DFT results

| Formula | Space group | Case | Functional | Remark | Result |
|---|---|---|---|---|---|
| monoclinic CaTaNb2O8 | No. 8 | - | MACE-MPA-0 (machine-learned potential) | - | isotropic shear modulus μ (Hill approximation) 31.98 GPa; Hill Young's modulus EH 88.53 GPa; highest Γ-point phonon frequency of the simulation cell 844.9 cm^-1; mixing energy relative to CaNb3O8 and CaTa3O8 in the Cm structure -1.548 meV per atom; Poisson's ratio νH in the Hill approximation 0.384; vL (polycrystal) 5.853 km/s |
| trigonal MoVC2(10-10) slab | No. 164 | 9.9 Å thick film | PET-OMat-S (machine-learned potential) | - | surface energy per unit area 2.00 J m-2 |
| Sn2Ge7Si3 | Cm | Bi substituting for Sn (next to 3 Ge and 1 Si), 1 in 6 | r2SCAN meta-GGA | doubtful | substitution energy E_sub 0.94 eV |
| trigonal KMgSbCl6 | No. 149 | - | DFT (PBEsol) | - | isotropic shear modulus μ (Hill approximation) 6.36 GPa; Hill Young's modulus EH 16.83 GPa; C11 33.93 GPa; C12 19.63 GPa; C13 10.73 GPa; C33 13.98 GPa |